Within LAK on r2SCAN geometries, an O atom (neighbours Zn at 1.90 Å (which has 4 O), Zn at 2.00 Å (3 O), Zn at 2.02 Å (5 O), In at 2.09 Å (6 O); 3.14 Å from the defect) at an O vacancy (charge +1; the missing O was bonded to 4 Zn; nearest metals Zn at 1.8 Å, Zn at 2.1 Å, Zn at 2.7 Å, Zn at 2.8 Å and Ga at 3.5 Å) in amorphous In-Ga-Zn-O (In:Ga:Zn = 1:3:6) (remark: not checked against measurements; a learned potential made the glass; this form is never the stable one in HSE06) is found to have an isotropic ¹⁷O hyperfine coupling of -46.2 MHz, a principal ¹⁷O hyperfine value (smallest in size) of -37.8 MHz, a principal ¹⁷O hyperfine value (middle in size) of -38.0 MHz and a principal ¹⁷O hyperfine value (largest in size) of -62.6 MHz.